Simulation summary

monoclinic GaAlNP in Pm, Ge at the N position (Ge_N) (next to 3 Al and 1 Ga), 1 in 8 | r2SCAN+D3(BJ) | average DOS within approximately ±0.4 eV of the Fermi level 0.123 states/eV per atom
rhombohedral Hf2Ti3CN4 in R3m | PBE | average DOS within approximately ±0.4 eV of the Fermi level 0.355 states/eV per atom
Ti5Si3 in P63/mcm, Ge substituting for Si, 8.33% Ge | PBEsol | average DOS within approximately ±0.4 eV of the Fermi level 0.694 states/eV per atom
trigonal Ti2W2AlC3 in P3m1, Ge at the Al position (Ge_Al) (next to 6 Al and 6 Ti), 16.7% Ge | PBE | average DOS within approximately ±0.4 eV of the Fermi level 0.311 states/eV per atom
triclinic TaVTe5Se3 in P1 | TPSS | average DOS within approximately ±0.4 eV of the Fermi level 0.303 states/eV per atom | DOS spin polarization near E_F -10.14 % | largest single-site spin moment (m_max) 0.821 μB
C15 Laves phase BaPd2 in Fd-3m, Au at the Pd position (Au_Pd), 1 in 16 | AM05 (remark: doubtful) | average DOS within approximately ±0.4 eV of the Fermi level 0.335 states/eV per atom
orthorhombic PdNiGeSi in Pmm2, Sn at the Ge position (Sn_Ge), 25% Sn | LDA | average DOS within approximately ±0.4 eV of the Fermi level 0.304 states/eV per atom
trigonal Cd2AsBr in P3m1, neutral As-on-Cd antisite defect (As_Cd) (4-fold site), 36-atom cell | PBE | average DOS within approximately ±0.4 eV of the Fermi level 0.138 states/eV per atom
tetragonal Li4RhH4 in I4/m, neutral native Li interstitial (Li_i), 36-atom cell | AM05 | average DOS within approximately ±0.4 eV of the Fermi level 0.145 states/eV per atom
orthorhombic Ta2V2C3N in Fmm2 | PBEsol | average DOS within approximately ±0.4 eV of the Fermi level 0.764 states/eV per atom | energy of mixing ΔE_mix (reference states: TaVN2 and TaVC2, both in space group Pmm2) 1.069 meV per atom
trigonal W2MoN3 in P3m1 | r2SCAN | average DOS within approximately ±0.4 eV of the Fermi level 0.645 states/eV per atom
Sn2Si4C5Ge in Cm, Sb substituting for Si (site 1 of 4), 1 in 12 | PBEsol+D3(BJ) | average DOS within approximately ±0.4 eV of the Fermi level 0.115 states/eV per atom
orthorhombic Nb4CN3 in Fmm2, neutral vacant Nb site (Va_Nb) (next to 2 C and 4 N), 24-atom cell | WC | average DOS within approximately ±0.4 eV of the Fermi level 0.329 states/eV per atom
orthorhombic W2Nb2AsP3 in Fmm2 | r2SCAN+SOC | average DOS within approximately ±0.4 eV of the Fermi level 0.374 states/eV per atom
TaMoSe4, sheet | PBEsol (remark: doubtful) | average DOS within approximately ±0.4 eV of the Fermi level 0.522 states/eV per atom
trigonal ZrTaNb2N4 in P3m1 | PBEsol | average DOS within approximately ±0.4 eV of the Fermi level 0.255 states/eV per atom
orthorhombic CoCuGe2(100) surface in Pmn21, 3.5 Å film | PBE | average DOS within approximately ±0.4 eV of the Fermi level 0.882 states/eV per atom
Li2Ga2SiGe in P-4m2, neutral Si vacancy, 24-atom cell | PBEsol | average DOS within approximately ±0.4 eV of the Fermi level 0.151 states/eV per atom
tetragonal ZrCuSiAs in P4/nmm | PBEsol | average DOS within approximately ±0.4 eV of the Fermi level 0.212 states/eV per atom
rhombohedral TiMn2B6 in R-3m | r2SCAN | average DOS within approximately ±0.4 eV of the Fermi level 0.293 states/eV per atom | DOS spin polarization near E_F 31.79 % | largest single-site spin moment (m_max) 2.868 μB
CoNi3Si8 in Cmmm, Ge substituting for Si (next to 2 Co, 2 Ni and 6 Si), 12.5% Ge | PBEsol | average DOS within approximately ±0.4 eV of the Fermi level 0.217 states/eV per atom
tetragonal NaCuMoN2 in P-4m2 | PBE | average DOS within approximately ±0.4 eV of the Fermi level 0.529 states/eV per atom
trigonal Mg3Au in P-3c1 | PBE | average DOS within approximately ±0.4 eV of the Fermi level 0.313 states/eV per atom
orthorhombic Nb2CN in Imm2, S at the N position (S_N), 25% S | LDA | average DOS within approximately ±0.4 eV of the Fermi level 0.460 states/eV per atom
cubic TaNbCr4 in F-43m, vanadium at the Ta position, 1 in 4 | PBEsol | average DOS within approximately ±0.4 eV of the Fermi level 0.998 states/eV per atom
tetragonal AgBeP in P4/nmm | optB88-vdW | average DOS within approximately ±0.4 eV of the Fermi level 0.063 states/eV per atom
cubic HfZrMo4 in F-43m, Ta at the Zr position (Ta_Zr), 1 in 4 | WC | average DOS within approximately ±0.4 eV of the Fermi level 0.591 states/eV per atom
cubic Ta2NbIr in Fm-3m | PBEsol | average DOS within approximately ±0.4 eV of the Fermi level 0.518 states/eV per atom
trigonal TaMoSe2Te2 in P3m1, Bi at the Te position (Bi_Te) (next to 3 Mo), under +1.2% of biaxial strain in the (0001) plane, 25% Bi | LDA (VWN) (remark: doubtful) | average DOS within approximately ±0.4 eV of the Fermi level 0.607 states/eV per atom
η-MgZn2 in P63/mmc | PBEsol | average DOS within approximately ±0.4 eV of the Fermi level 0.249 states/eV per atom
monoclinic Ta7NbC8 in C2/m, neutral vacant Ta site (Va_Ta) (site 1 of 4), 32-atom cell | PBEsol | average DOS within approximately ±0.4 eV of the Fermi level 0.302 states/eV per atom
orthorhombic Ir3RuRh6Ni2Al12 in Fmm2 | r2SCAN | average DOS within approximately ±0.4 eV of the Fermi level 0.303 states/eV per atom | energy of mixing ΔE_mix (reference states: Ru2Rh3NiAl6 and Ir2Rh3NiAl6, both in space group Pmmm) -9.778 meV per atom